{"formula": "Zr2Ni2GeSb", "sg": "I-42d", "case": "(110) surface, 4.2 Å film", "xc": "r²SCAN+rVV10", "electron work function [eV]": 3.93}
{"formula": "LaZrGe", "sg": "I4/mmm", "case": "Ga_Ge center, 1 in 10", "xc": "HSE06", "average DOS within approximately ±0.4 eV of the Fermi level [states/eV per atom]": 1.051}
{"formula": "TiCo3", "sg": "R-3m", "case": "(0001) surface, 6.1 Å film", "xc": "BEEF-vdW", "remark": "doubtful", "average DOS within approximately ±0.2 eV of the Fermi level [states/eV per atom]": 1.106, "spin polarization ratio near the Fermi energy [%]": -62.96, "max. atomic spin moment ms [Bohr magnetons]": 1.295}
{"formula": "Ag2Cu3", "case": "slab model of the (101) surface, about 8 Å thick, with Ir for the outermost Ag", "xc": "vdW-DF-cx", "electron work function [eV]": 4.81}